Computed values

compound	case	theory	remark	result
MoO2Cl2* → MoO2Cl* + Cl* on the Si-terminated (10-11) surface of hexagonal MoSi2	-	RPBE//rev-vdW-DF2	this method puts whole depositions too far uphill	reaction energy for separately adsorbed reactants and products -0.45 eV
the reaction Rh(CH2CHCH2)3* → Rh(CH2CHCH2)2(CH2CHCH)* + H* on Rh(111)	-	r²SCAN+rVV10//rev-vdW-DF2	this method puts whole depositions too far uphill; the slab's lower magnetic state isn't used	reaction energy for separately adsorbed reactants and products -2.63 eV
the reaction CH2NC* → CHNC* + H* on Sc/Si-terminated ScSi(010) (axes c < a < b)	-	r²SCAN+rVV10//rev-vdW-DF2	not checked against measurements; the program warned about an electronic state	reaction energy for separately adsorbed reactants and products 0.34 eV
SiBrCl2_ads → SiCl2_ads + Br_ads on silicon-terminated NbSi2(10-12)	-	optB88-vdW//rev-vdW-DF2	not checked against measurements	reaction energy for separately adsorbed reactants and products -0.39 eV
bare Ru(0001)	reaction HexSH → C6H13S* + H* (by S-H scission; HexSH = hexanethiol), 1.01 nm² cell	r²SCAN+rVV10	not checked against measurements	ΔE_rxn (separated reactants → adsorbed products) -3.78 eV
clean (110) surface of molybdenum	reaction MoOF4 → MoOF3* + F* at a full inhibitor layer of (dimethylamino)trimethylsilane (bound by SiMe3(NMe2) → SiC5H14N* + ½ H2; 2.0 per nm²), less one molecule per cell,, 1.54 nm² cell	r²SCAN+rVV10	not checked against measurements	ΔE_rxn (separated reactants → adsorbed products) -4.68 eV
TiN(111) + 1 ML O (next-layer N sites) + 1/3 ML H (on O)	reaction O-H* + HfCp2Cl2 → O-Hf(C5H5)Cl2* + CpH (HfCp2Cl2 = dichlorobis(cyclopentadienyl)hafnium), 0.93 nm² cell	optB88-vdW//r²SCAN+rVV10	not checked against measurements	ΔE_rxn (separated reactants → adsorbed products) -1.60 eV; E(separated products) − E(separated reactants) -1.07 eV; gaseous product desorption energy 0.53 eV
amorphous HfO2 surface bearing 6.7 OH groups per nm²	reaction O-H* + Hf(MeCp)2Me2 → O-Hf(MeCp)Me2* + MeCpH (Hf(MeCp)2Me2 = dimethylbis(methylcyclopentadienyl)hafnium), 1.19 nm² cell	HSE06-D3(BJ)//r²SCAN+rVV10	not checked against measurements; one patch of a glass that a learned potential made	ΔE_rxn (separated reactants → adsorbed products) -1.42 eV; E(separated products) − E(separated reactants) -0.51 eV; gaseous product desorption energy 0.92 eV
Si(100)-(2×1), with one Cl on each dimer atom	etch step (*Si)SiCl3 + Cl2(g) → *SiCl + SiCl4(g) (Cl2 breaking the last Si-Si back bond; once the site has reacted with 2 Cl2; Ge in place of one of the site's Si neighbours), 1.18 nm² cell	HSE06-D3(BJ)//r²SCAN+rVV10	not checked against measurements; includes the strain of a crowded layer	energy of reaction between the separated reactants and the separated products -4.20 eV
Al2O3 (amorphous)	reaction Al-O + H2 → Al-H + H-O of one molecule with one Al-O bond, at one 1.79 Å bond picked as typical, with the attacked Al bonded to 5 O, and the leaving O to 3 Al at angles of 121° and 129° to the bond	r²SCAN on r²SCAN+rVV10 geometries	the same calculation in r2SCAN+rVV10 missed its lab check on reaction energies; a learned potential made the glass; other bonds change too; the search is unsure in glasses with a metal; the attacked bond doesn't fully break	product-state energy with the free molecule plus empty glass as the zero of energy (negative = more stable) 2.10 eV
Al(C2H5)3Cl* → Al(C2H5)2Cl* + C2H5* on Al-terminated Al3Ta(110)	-	r²SCAN+rVV10//rev-vdW-DF2	this method puts whole depositions too far uphill	reaction energy for separately adsorbed reactants and products -0.70 eV
dissociation of adsorbed Ta(CH3O)2N into adsorbed Ta(CH3O)2 and adsorbed N on the N-terminated (10-11) surface of ε-TaN	-	rev-vdW-DF2	this method puts whole depositions too far uphill	reaction energy for separately adsorbed reactants and products 1.08 eV
clean Si(001)-2×1	reaction Si2H6(g) → Si2H5* + H* (dissociative adsorption; Si2H5 goes to the Si atom and H to the As atom) at the two atoms of one dimer (bare Si and bare As), 2.36 nm² cell	rev-vdW-DF2//r²SCAN+rVV10	not checked against measurements; its electronic state is in doubt	ΔE_rxn from the separated reactants to the product -1.13 eV
otherwise clean Ge(001)-2×1	reaction Cl* + H* → HCl(g) (recombinative desorption) at the two atoms of one dimer (Ge-Cl and Si-H), 2.56 nm² cell	rev-vdW-DF2//r²SCAN+rVV10	not checked against measurements	reaction energy including product desorption 1.95 eV; reaction energy to the adsorbed products, before desorption 1.79 eV; ΔE_des of the gaseous product 0.17 eV
SiHN(CH3)2* → SiN(CH3)2* + H* on the Si/Ti-terminated C54-TiSi2(131) surface (lattice parameters a < b < c)	-	r²SCAN+rVV10//rev-vdW-DF2	not checked against measurements	reaction energy for separately adsorbed reactants and products 0.07 eV
CH3NH2(a) → CH2NH2(a) + H(a) on NiSi(111)-Ni/Si	-	RPBE//rev-vdW-DF2	not checked against measurements	reaction energy for separately adsorbed reactants and products -0.11 eV